{"compound": "NiCoFe", "space_group": "I4mm", "method": "PET-OMat-S (machine-learned potential)", "V/N [Å³ per atom]": 11.1}